Cd2SO (P4/mmm), -1% equibiaxial strain in (110) by r²SCAN+D4 => calculated electronic band gap 0.66 eV
Zr3GeO8 (Immm), +2% [010] uniaxial strain by GW (G₀W₀@PBE) => calculated electronic band gap 3.45 eV
BaSrHf2O6 (P4/mmm) by HSE06@PBE => calculated electronic band gap 5.38 eV
K2PbGeO4 (C2) by hybrid DFT (HSE06) => calculated electronic band gap 3.87 eV